Simulation summary

[DFT-HSE06] alpha-PbO2-type magnesium hydride, +1.6% axial strain in the [010] direction: longest distance from H to its first shell of neighbours = 2.000 Å, mean transverse strain = -0.350 %
[HSE06+D3] C₈H₂₆Al₂N₄ [P1̄]: longest distance from H to its first shell of neighbours = 1.589 Å
[r2SCAN+D3(BJ)] C₄H₅N₃O₂ [P1], under 6 GPa pressure: longest distance from H to its first shell of neighbours = 1.083 Å, change in volume = -18.38 %
[HSE06+D3] C14H4S12 [P-1]: longest distance from H to its first shell of neighbours = 1.084 Å
[r2SCAN+D3(BJ)] C₁₀H₆S₂ [P1̄], under 1 GPa pressure: longest distance from H to its first shell of neighbours = 1.081 Å, change in volume = -6.404 %
[r2SCAN+D3(BJ)] C₁₆H₄Cl₄N₄ [P1̄]: longest distance from H to its first shell of neighbours = 1.082 Å
[HSE06+D3] C₈H₄N₂S₂ [P2₁/c], under 3 GPa pressure: longest distance from H to its first shell of neighbours = 1.080 Å, change in volume = -15.41 %
[DFT-HSE06] C₄H₇BrINTe₂ [Cc], +2% axial strain in the [001] direction: longest distance from H to its first shell of neighbours = 1.095 Å, mean transverse strain = -0.131 %
[r2SCAN+D3(BJ)] C₄H₁₀Br₂CuN₁₀ [P1̄], under 4 GPa pressure: longest distance from H to its first shell of neighbours = 1.087 Å, change in volume = -13.19 %
[HSE06+D3] C₂H₆Hg [P2₁/c], under 0.5 GPa pressure: longest distance from H to its first shell of neighbours = 1.092 Å, change in volume = -5.391 %
[HSE06+D3] C₉H₇N₅ [P1̄], under 3 GPa pressure: longest distance from H to its first shell of neighbours = 1.087 Å, change in volume = -14.19 %
[r2SCAN+D3(BJ)] C₆H₉N₅Pd [P1̄], under 8 GPa pressure: longest distance from H to its first shell of neighbours = 1.088 Å, change in volume = -20.08 %